Within r2SCAN+rVV10, a periodic (001) heterostructure of rutile-structured TiO₂ and GeO₂ (fully relaxed C2/m cell, repeat of 5 + 1 cation layers, referred to ideal rutile axes, a no longer than b) (remark: this method missed its lab check; undoped rutile TiO2 comes out much too soft) is found to have a soft-mode wavenumber along a of 75 cm⁻¹, a soft-mode frequency (E ∥ b) of 75 cm⁻¹, a soft-mode frequency along the c axis of 109 cm⁻¹, a fractional soft-mode contribution to ε_ion along a of 0.23, a fraction of the b-axis ionic permittivity due to the soft mode of 0.23 and a c-axis soft-mode contribution normalized to the c-axis ionic dielectric constant of 0.57. Within GGA-PBEsol, Sc/Ta co-substituted rutile TiO₂ (4 Sc and 4 Ta per 8 f.u., each replacing one Ti) (minimum-energy configuration among those sampled, fully optimized, P-421m symmetry, axes as in undistorted rutile, ordered a ≤ b) (remark: the same calculation in r2SCAN+rVV10 missed its lab check; undoped rutile TiO2 comes out much too soft) is found to have a soft-mode wavenumber along a of 179 cm⁻¹, a soft-mode frequency (E ∥ b) of 179 cm⁻¹, a soft-mode frequency along the c axis of 281 cm⁻¹, a fractional soft-mode contribution to ε_ion along a of 0.26, a fraction of the b-axis ionic permittivity due to the soft mode of 0.26 and a c-axis soft-mode contribution normalized to the c-axis ionic dielectric constant of 0.96. Within DFT-LDA, anatase-phase TiO₂ in which silicon replaces 1 of the titanium atoms in 8 formula units (film orientation: (101), biaxial strain: 0%, space group: P-42m, axes: ideal anatase cell) (remark: the same calculation in r2SCAN+rVV10 missed its lab check; r2SCAN+rVV10 missed a lab check of how strain shifts anatase's soft mode) is found to have a soft-mode wavenumber along a of 264 cm⁻¹, a soft-mode frequency (E ∥ b) of 264 cm⁻¹, a soft-mode frequency along the c axis of 236 cm⁻¹, a fractional soft-mode contribution to ε_ion along a of 0.27, a fraction of the b-axis ionic permittivity due to the soft mode of 0.27 and a c-axis soft-mode contribution normalized to the c-axis ionic dielectric constant of 0.10. a rutile TiO₂ supercell (8 formula units) with 1 Zr substituting for Ti (fully strained epitaxial (101) film on MoO₂, P1 phase, ideal rutile axes) was studied in r2SCAN+rVV10 (remark: this method missed its lab check; for one orientation of the dopants; the cell is polar, so this may be a frozen ferroelectric's response; r2SCAN+rVV10 missed a lab check of how strain shifts anatase's soft mode; undoped rutile TiO2 comes out much too soft), where its soft-mode wavenumber along a equals 75 cm⁻¹, its soft-mode frequency (E ∥ b) equals 49 cm⁻¹, its soft-mode frequency along the c axis equals 75 cm⁻¹, its fractional soft-mode contribution to ε_ion along a equals 0.28, its fraction of the b-axis ionic permittivity due to the soft mode equals 0.24 and its c-axis soft-mode contribution normalized to the c-axis ionic dielectric constant equals 0.10. Ruddlesden-Popper Ba2ZrO4 ((001) film at +2% biaxial strain, space group P42/ncm, the ideal Ruddlesden-Popper cell's axes a ≤ b) was studied in r2SCAN+rVV10 (remark: this method missed its lab check; r2SCAN+rVV10 missed a lab check of how strain shifts anatase's soft mode), where its soft-mode wavenumber along a equals 85 cm⁻¹, its soft-mode frequency (E ∥ b) equals 85 cm⁻¹, its soft-mode frequency along the c axis equals 160 cm⁻¹, its fractional soft-mode contribution to ε_ion along a equals 0.80, its fraction of the b-axis ionic permittivity due to the soft mode equals 0.80 and its c-axis soft-mode contribution normalized to the c-axis ionic dielectric constant equals 0.44. Within GGA-PBEsol, perovskite LaScO3 ((001) film at 0% biaxial strain, space group Pnma, pseudocubic axes a ≤ b) (remark: the same calculation in r2SCAN+rVV10 missed its lab check; r2SCAN+rVV10 missed a lab check of how strain shifts anatase's soft mode) is found to have a soft-mode wavenumber along a of 155 cm⁻¹, a soft-mode frequency (E ∥ b) of 134 cm⁻¹, a soft-mode frequency along the c axis of 155 cm⁻¹, a fractional soft-mode contribution to ε_ion along a of 0.30, a fraction of the b-axis ionic permittivity due to the soft mode of 0.60 and a c-axis soft-mode contribution normalized to the c-axis ionic dielectric constant of 0.30. Within DFT-LDA, perovskite-type NaNbO₃ (sp. gr. R3c, zero applied stress, pseudo-cubic basis with c ≥ b ≥ a) (remark: the same calculation in r2SCAN+rVV10 missed its lab check; functionals give different space groups; the cell is polar, so this may be a frozen ferroelectric's response) is found to have a soft-mode wavenumber along a of 95 cm⁻¹, a soft-mode frequency (E ∥ b) of 95 cm⁻¹, a soft-mode frequency along the c axis of 95 cm⁻¹, a fractional soft-mode contribution to ε_ion along a of 0.30, a fraction of the b-axis ionic permittivity due to the soft mode of 0.23 and a c-axis soft-mode contribution normalized to the c-axis ionic dielectric constant of 0.23. Y/V co-substituted rutile TiO₂ (1 Y and 1 V per 8 f.u., each replacing one Ti) (most stable ordering identified (Cm), optimized at zero stress, undistorted rutile axes labeled so that a ≤ b) was studied in DFT-LDA (remark: the same calculation in r2SCAN+rVV10 missed its lab check; functionals give different forms of the rutile cell; the cell is polar, so this may be a frozen ferroelectric's response; undoped rutile TiO2 comes out much too soft), where its soft-mode wavenumber along a equals 36 cm⁻¹, its soft-mode frequency (E ∥ b) equals 36 cm⁻¹, its soft-mode frequency along the c axis equals 69 cm⁻¹, its fractional soft-mode contribution to ε_ion along a equals 0.14, its fraction of the b-axis ionic permittivity due to the soft mode equals 0.14 and its c-axis soft-mode contribution normalized to the c-axis ionic dielectric constant equals 0.44. Within DFT-LDA, MgO (halite structure) ((001) film at 0% biaxial strain, space group Fm-3m, pseudocubic axes a ≤ b) (remark: the same calculation in r2SCAN+rVV10 missed its lab check; r2SCAN+rVV10 missed a lab check of how strain shifts anatase's soft mode) is found to have a soft-mode wavenumber along a of 414 cm⁻¹, a soft-mode frequency (E ∥ b) of 414 cm⁻¹, a soft-mode frequency along the c axis of 414 cm⁻¹, a fractional soft-mode contribution to ε_ion along a of 1, a fraction of the b-axis ionic permittivity due to the soft mode of 1 and a c-axis soft-mode contribution normalized to the c-axis ionic dielectric constant of 1. Within r2SCAN+rVV10, a periodic (101) heterostructure of rutile-structured TiO₂ and SnO₂ (alternating blocks of 2 and 1 cation layers, unstressed cell, P21/c, crystallographic axes of ideal rutile) (remark: this method missed its lab check; the rutile cell can't hold a distortion that may lower it; undoped rutile TiO2 comes out much too soft) is found to have a soft-mode wavenumber along a of 166 cm⁻¹, a soft-mode frequency (E ∥ b) of 123 cm⁻¹, a soft-mode frequency along the c axis of 328 cm⁻¹, a fractional soft-mode contribution to ε_ion along a of 0.38, a fraction of the b-axis ionic permittivity due to the soft mode of 0.57 and a c-axis soft-mode contribution normalized to the c-axis ionic dielectric constant of 0.21. Within r2SCAN+rVV10, rock-salt MgO with 2 Be for Mg in 16 formula units (one quasi-random cell, (001) film at +1% biaxial strain, space group P1, pseudocubic axes a ≤ b) (remark: this method missed its lab check; r2SCAN+rVV10 missed a lab check of how strain shifts anatase's soft mode) is found to have a soft-mode wavenumber along a of 410 cm⁻¹, a soft-mode frequency (E ∥ b) of 391 cm⁻¹, a soft-mode frequency along the c axis of 471 cm⁻¹, a fractional soft-mode contribution to ε_ion along a of 0.10, a fraction of the b-axis ionic permittivity due to the soft mode of 0.14 and a c-axis soft-mode contribution normalized to the c-axis ionic dielectric constant of 0.12. Within DFT-LDA, perovskite-phase SrTiO₃ with Zr occupying 1 of the Ti sites in 4 formula units ((110) film coherently strained to SrRuO₃, space group P1, pseudocubic axes with a ≤ b) (remark: the same calculation in r2SCAN+rVV10 missed its lab check; for one orientation of the dopants; the cell is polar, so this may be a frozen ferroelectric's response; r2SCAN+rVV10 missed a lab check of how strain shifts anatase's soft mode; omits the quantum motion that keeps real SrTiO3 non-polar) is found to have a soft-mode wavenumber along a of 92 cm⁻¹, a soft-mode frequency (E ∥ b) of 39 cm⁻¹, a soft-mode frequency along the c axis of 89 cm⁻¹, a fractional soft-mode contribution to ε_ion along a of 0.41, a fraction of the b-axis ionic permittivity due to the soft mode of 0.33 and a c-axis soft-mode contribution normalized to the c-axis ionic dielectric constant of 0.24.